ωB97M-V/C-PCM//B3LYP-D4 predicts that aqueous Si-O scission with H2PO4⁻ as the etching species (SiF3-OSiH3 cluster for SiO2) (3 additional explicit water molecules, 1 M etchant, associative mechanism) (remark: this method missed its lab check) has a ΔG of adduct intermediate IM4 with respect to the separate reactants at 25 °C of -11.1 kJ mol⁻¹, a relative Gibbs energy of transition state 5 (Si–O scission, 25 °C, separated reactants = 0) of 2.6 kJ mol⁻¹ and a free energy of the product complex with respect to the isolated reactants at 25 °C of -6.6 kJ mol⁻¹.
PBE0-D3(BJ)/SMD//B3LYP-D4 predicts that the aqueous cleavage of the Si-N bond of SiH(NH2)2-NHSiH3 (a cluster model of hydrogen-rich nitride or polysilazane) by HF (3 further explicit waters, etchant at 1 mol/L, associative path) (remark: this method missed its lab check) has a ΔG of adduct intermediate IM4 with respect to the separate reactants at 25 °C of -26.5 kJ mol⁻¹, a Gibbs energy of the fifth transition state relative to the separated reactants (Si-N breaks and H transfer, 25 °C) of -12.6 kJ/mol and a free energy of the product complex with respect to the isolated reactants at 25 °C of -86.4 kJ mol⁻¹.
PBE0-D3(BJ)/SMD//B3LYP-D4 predicts that H3PO4-assisted hydrolysis of the Si–O bond in the silicon oxynitride cluster model Si(NH2)3-OSiH3 in aqueous solution (3 additional explicit water molecules, 1 M etchant, associative mechanism) (remark: this method missed its lab check) has a ΔG of adduct intermediate IM4 with respect to the separate reactants at 25 °C of -50.8 kJ mol⁻¹, a Gibbs energy of the fifth transition state relative to the separated reactants (Si-O forms and H transfer, 25 °C) of -23.3 kJ/mol, a ΔG of the fifth intermediate (adduct) vs. separated reactants at 25 °C of -86.0 kJ mol⁻¹, a Gibbs energy of the sixth transition state relative to the separated reactants (Si-O breaks and H transfer, 25 °C) of -15.2 kJ/mol and a free energy of the product complex with respect to the isolated reactants at 25 °C of -54.4 kJ mol⁻¹.
ωB97M-V/C-PCM//B3LYP-D4 predicts that the aqueous cleavage of the Si-N bond of Si(NH2)2F-NHSiH3 (a cluster model of silicon nitride) by water (2 further explicit waters, in pure water, associative path) (remark: this method missed its lab check) has a ΔG of adduct intermediate IM4 with respect to the separate reactants at 25 °C of 21.6 kJ mol⁻¹, a relative Gibbs energy of transition state 5 (Si–N scission, 25 °C, separated reactants = 0) of 36.7 kJ mol⁻¹ and a free energy of the product complex with respect to the isolated reactants at 25 °C of -58.9 kJ mol⁻¹.
r2SCAN-D4/SMD//B3LYP-D4 predicts that the Ge-O bond-breaking step in wet etching of GeO2 (modeled by the Ge(OH)F2-OGe(OH)3 cluster) by liquid water (associative pathway in pure water, 3 extra explicit H2O) (remark: this method missed its lab check) has a ΔG of adduct intermediate IM4 with respect to the separate reactants at 25 °C of -5.8 kJ mol⁻¹, a relative Gibbs energy of transition state 5 (Ge–O scission, 25 °C, separated reactants = 0) of -2.8 kJ mol⁻¹ and a free energy of the product complex with respect to the isolated reactants at 25 °C of -18.5 kJ mol⁻¹.
r2SCAN-D4/SMD//B3LYP-D4 predicts that NH3-assisted hydrolysis of the Si–O bond in the SiO2 cluster model SiF3-OSiH3 in aqueous solution (3 additional explicit water molecules, 1 M etchant, associative mechanism) (remark: this method missed its lab check) has a ΔG of adduct intermediate IM4 with respect to the separate reactants at 25 °C of -0.5 kJ mol⁻¹ and a free energy of the product complex with respect to the isolated reactants at 25 °C of -35.4 kJ mol⁻¹.
LC-ωPBE-D3(BJ)/SMD//B3LYP-D4 predicts that Si nitride Si-N bond cleavage by OH⁻ (Si(NH2)2F-NH2 cluster, aqueous phase) (3 additional explicit water molecules, 1 M etchant, associative mechanism) (remark: this method missed its lab check) has a ΔG of adduct intermediate IM4 with respect to the separate reactants at 25 °C of -2.5 kJ mol⁻¹ and a free energy of the product complex with respect to the isolated reactants at 25 °C of -33.8 kJ mol⁻¹.
r2SCAN-D4/SMD//B3LYP-D4 gives the aqueous cleavage of the Si-N bond of Si(NH2)2F-NHSiH3 (a cluster model of silicon nitride) by HF (6 further explicit waters, etchant at 1 mol/L, associative path) (remark: this method missed its lab check) a ΔG of adduct intermediate IM4 with respect to the separate reactants at 25 °C of -82.3 kJ mol⁻¹, a Gibbs energy change from the isolated reactants to the fifth transition state (H transfer) at 25 °C of -59.7 kJ mol⁻¹, a ΔG of the fifth intermediate (adduct) vs. separated reactants at 25 °C of -57.2 kJ mol⁻¹, a Gibbs energy of the sixth transition state relative to the separated reactants (H transfer, 25 °C) of -50.1 kJ/mol, a Gibbs free energy of intermediate 6 (adduct) relative to the separated reactants at 25 °C of -43.2 kJ mol⁻¹ and a Gibbs energy of the seventh transition state relative to the separated reactants (Si-N breaks, 25 °C) of -27.7 kJ/mol.